DFT results

gas-phase reaction Nb(NEtMe)5 → Nb(NEtMe)4 + NEtMe; ωB97M(2)//PBE0-D3(BJ) (remark: not checked against measurements); bond dissociation enthalpy, ΔH_298: 232.9 kJ/mol
process HCl + SiH(SiH3)3 → H2 + SiCl(SiH3)3 in the aqueous phase, in pure water, 1 M undissociated molecules, continuum solvation only; ωB97M-V/SMD//B3LYP-D4 (remark: checked against only a few measurements); change in Gibbs energy on reaction at 25 °C: -56.3 kJ/mol; electronic energy change of the reaction: -57.4 kJ/mol
α-cristobalite SiO2(101) with single silanols (one OH per surface Si) at 4.9 per nm², reaction O-Ru(C5H5)* + N2H4 → O-Ru(NHNH2)* + CpH (co-reactant's ligand exchange; following O-H* + RuCp2 → O-Ru(C5H5)* + CpH; the grafted Ru is bonded to one O and one OH of the surface), 1.63 nm² surface cell; r2SCAN+rVV10 (remark: this method missed its lab check on barriers; a spin crossing wasn't calculated); Ea (relative to the adsorbed state): 1.29 eV; relative energy of the transition state (zero = separated reactants): -0.31 eV; reverse barrier height with respect to an intermediate: 0.64 eV; overall activation energy, largest rise from any state to a later one, with desorption included: 4.01 eV
WF6 adsorbed on bare Co(0001), coverage 1.19 per nm², intact; vdW-DF2 (remark: partly dissociated, with a bond stretched by over 18%); closest bonding distance of adsorbate W to surface Co: 2.36 angstrom
bimolecular gas-phase exchange NbCl5 + Al(C2H5)3 → Nb(C2H5)Cl4 + Al(C2H5)2Cl; transition-state theory with Eckart tunneling on ωB97M-V//ωB97X-D3(BJ) (remark: not checked against measurements; in ωB97M-V at 300 °C it's limited by collisions, so only an upper bound; overstated, as the saddle lies below the reactants); decadic logarithm of the fraction of reactive collisions in the infinite-pressure limit at 100 °C: 0.0; decadic logarithm of the fraction of reactive collisions in the infinite-pressure limit at 200 °C: 0.0; decadic logarithm of the fraction of reactive collisions in the infinite-pressure limit at 300 °C: -0.1; decadic logarithm of the fraction of reactive collisions in the infinite-pressure limit at 400 °C: -0.5
amorphous HfO2 with 6.7 OH/nm², reaction [C6H6N]* + Hf(MeCp)2Me(OMe) → Me* + [C6H6N]Hf(MeCp)2(OMe) (Hf(MeCp)2Me(OMe) = methoxo(methyl)bis(methylcyclopentadienyl)hafnium) at a full inhibitor layer of aniline (bound by aniline + OH* → C6H6N* + H2O; 4.2 per nm²), less one molecule per cell,, 1.19 nm² periodic slab, gas held at 10 Pa; transition-state theory on optB88-vdW//r2SCAN+rVV10 (remark: not checked against measurements; one patch of a glass that a learned potential made; with estimated vibrations); common logarithm of the forward reaction rate coefficient (per second, from the adsorbed state) at 250 °C: -11.1
amorphous InGaZnO4, Zn atom (neighbours O at 1.92, 1.97 and 1.98 Å; H at 1.65 and 1.75 Å; nearest metal Zn at 2.95 Å; 1.65 Å from the defect) at an O vacancy holding two H (charge +1; as two H on metals; the missing O was bonded to 3 In and 1 Zn; nearest metals Zn at 1.7 Å, In at 2.3 Å, In at 2.3 Å, In at 2.5 Å and Zn at 3.0 Å); LAK on r2SCAN geometries (remark: a learned potential made the glass; the structure isn't a minimum in HSE06; this form is never the stable one in HSE06); l = 0 component of the spin population in the atom's PAW augmentation sphere: -0.016 electrons; l = 1 projected spin population in the atom's PAW augmentation sphere: -0.007 electrons; net spin of d character in the atom's projector augmented-wave sphere: 0.094 electrons
amorphous Al2O3 with 7.2 OH/nm², MoO2Cl2 adsorbed on a full inhibitor layer of benzenethiol (bound by PhSH + OH* → C6H5S* + H2O; 2.7 per nm²), less one molecule per cell,, 1.11 nm² supercell; transition-state theory on optB88-vdW//r2SCAN+rVV10 (remark: not checked against measurements; one patch of a glass that a learned potential made; the slab has a lower form; with estimated vibrations); Arrhenius Ea for molecular desorption at 400 °C: 1.29 eV; decadic logarithm of the molecular desorption rate constant in s⁻¹ at 250 °C: 4.8; decadic logarithm of the molecular desorption rate constant in s⁻¹ at 400 °C: 7.6; decadic logarithm of the molecular desorption rate constant in s⁻¹ at 550 °C: 9.4
CH2CHCH2 on Ir(111) with 3.7 preadsorbed CH3C per nm², surface cell area 1.61 nm²; RPBE//rev-vdW-DF2 (remark: the same calculation in rev-vdW-DF2 missed its lab check on clean surfaces); formation energy relative to CH4(g) and H2(g): 3.33 eV
the reactant complex of the gas-phase protolysis Al(CH3)2Cl + CH3OH → Al(CH3O)(CH3)2 + HCl, singlet; ωB97M-V//ωB97X-D3(BJ) (remark: not checked against measurements); enthalpy relative to the separated reactants at 298 K: -95.9 kJ/mol
wurtzite Al0.67Sc0.33N with Y on 16.7% of the cation sites, (0001) film at -1% biaxial strain, one quasi-random Al24Sc16Y8N48 cell; PBEsol (remark: not checked against measurements); c-axis longitudinal speed of sound under open-circuit conditions: 7.55 km/s
amorphous In-Ga-Zn oxide (In:Ga:Zn = 3:2:1), O atom (bonded to 2 In and 1 Ga; 3.45 Å from the defect) at interstitial H (charge -1; as a hydroxyl; nearest metals Ga at 2.4 Å, In at 2.8 Å, In at 2.9 Å, In at 3.1 Å and Ga at 3.1 Å); r2SCAN (remark: such values missed their lab check; a learned potential made the glass; metals trap two of the electrons, and in HSE06 such forms are almost never as stable as charge +1; includes a lasting rearrangement of the glass); nuclear quadrupole coupling constant C_Q of ¹⁷O: 4.99 MHz; ηQ: 0.51
(2×2)-O/Ru(0001) (0.25 ML, hcp hollow), In atom (bonded to 3 C, and to 3 Ru of the surface) of intact adsorbed InMe3, θ = 0.99 nm⁻²; r2SCAN ΔSCF on r2SCAN+rVV10 geometries (remark: its lab check passed, but had no case like this; its calibration, in a metal, may not carry over; at best metastable, as a reacted form is lower); In 3d5/2 binding energy (referenced to the Fermi level, calibrated to one measured line): 443.03 eV
amorphous In-Ga-Zn-O (In:Ga:Zn = 1:3:2), O atom (bonded to 2 Ga and 1 Zn at 1.86 to 2.04 Å), melt-quench model no. 4, without defects; LAK on r2SCAN geometries (remark: such values missed their lab check; a learned potential made the glass); nuclear quadrupole coupling constant C_Q of ¹⁷O: -5.88 MHz
TiO2 (anatase), epitaxial (112) film at +1% misfit strain, C2/c symmetry, undistorted anatase axes with a ≤ b, single-domain state at 0 K, strain held fixed; PBEsol (remark: the same calculation in r2SCAN+rVV10 missed its lab check); ⟨εs⟩: 54.7; static relative permittivity along the film normal: 53.7; static relative permittivity along the a axis: 66.8; static dielectric constant along b: 66.8; static dielectric constant along c: 30.4
gas-phase dissociative electron attachment e⁻ + SiMe3(NHtBu) → SiMe3 + NHtBu⁻; r2SCAN-D4//ωB97X-D3(BJ) (remark: not checked against measurements); thermodynamic threshold energy at 0 K: 3.39 eV
amorphous gallium zinc oxide with an atomic Ga:Zn ratio of 5:1, Ga atom (bonded to 4 O; 2.97 Å from the defect) at an O vacancy (charge +2; the missing O was bonded to 2 Ga and 1 Zn; nearest metals Ga at 2.0 Å, Zn at 2.4 Å, Ga at 2.9 Å, Ga at 3.0 Å and Ga at 3.1 Å); HSE06 on r2SCAN geometries (remark: such values missed their lab check; a learned potential made the glass; includes a lasting rearrangement of the glass); ⁷¹Ga C_Q: -18.7 MHz
hydrogenated amorphous silicon carbonitride (SiCN:H) with 39% H (modelled as Si36N22C28H54), reaction Si-CH3 + H2S → Si-SH + CH4 of one molecule with one Si-CH3 bond, at one 1.88 Å bond picked for a low transition state, with the attacked Si bonded to 1 N and 3 C, and the leaving C to 3 H and 1 Si at angles of 106°, 112° and 116° to the bond, at the transition state; r2SCAN+rVV10 (remark: the glass is a bond-switching model); Bader effective charge of the Si being attacked: 2.76 e; Bader effective charge of the departing C atom: -0.41 e; Bader charge of the sulfur from the molecule: -0.56 e; Bader charge of the transferred hydrogen: 0.13 e
nitrogen incorporated in place of oxygen in an amorphous oxide of In, Ga and Zn in the atomic ratio 4:2:3, relative to half a molecule each of N2 and O2, electron chemical potential at the CBM, O site with original nearest neighbours Ga at 1.89, 1.92 Å and In at 2.29, 2.30 Å; HSE06 (relaxed in HSE06) (remark: a learned potential made the glass; not checked against measurements, and a related check on crystals missed; one site in one model); defect formation energy, q = +1: 5.00 eV; defect formation energy, q = 0: 4.45 eV; defect formation energy, q = -1: 3.52 eV
K–Tl pair (neutral atoms, isolated), most stable electronic state found, E = 0 for the dissociated atoms; scalar-relativistic r2SCAN (remark: not checked against measurements; lacks spin-orbit coupling, which matters here); interaction energy ΔE_int at 1 Å: 178.7 eV; interaction energy ΔE_int at 1.1 Å: 119.7 eV; interaction energy ΔE_int at 1.2 Å: 81.53 eV; interaction energy ΔE_int at 1.3 Å: 56.19 eV; interaction energy ΔE_int at 1.4 Å: 39.07 eV; interaction energy ΔE_int at 1.5 Å: 27.38 eV
4H-SiC (space group P6_3mc), lanthanum-on-silicon substitution, 4H, Si(k) site, q = -1; r2SCAN; on-site spring constant k_min of lanthanum in the most compliant direction: 19.7 eV/Å²; intermediate principal value of the onsite force-constant tensor Φii of the lanthanum atom: 19.7 eV/Å²; largest eigenvalue of the on-site force-constant matrix of La: 20.8 eV/Å²
AlHCp adsorbed on Al/Sc-terminated Al3Sc(111); r2SCAN+rVV10//rev-vdW-DF2 (remark: the same calculation in rev-vdW-DF2 missed its lab check); formation energy with Al(s), CH4(g) and H2(g) as reference states: 5.35 eV
Ti at the Σ11 (332)[1-10] symmetric tilt grain boundary of fcc Cu, 1 solute atom per 1.20 nm²; r2SCAN (remark: this method missed its lab check); solute segregation energy to the lowest-energy site from a substitutional site in bulk Cu (negative if bound): -0.31 eV
amorphous indium gallium zinc oxide (In:Ga:Zn = 2:1:2 in atomic ratio) with interstitial hydrogen; r2SCAN (remark: a learned potential made the glass; not checked against measurements; leaves out levels buried in the valence band; some of its traps are shallow in r2SCAN, and may ionise in a larger cell); standard deviation over sites of the filled Kohn-Sham defect level (charge -1, as a hydroxyl beside two trapped electrons): 0.31 eV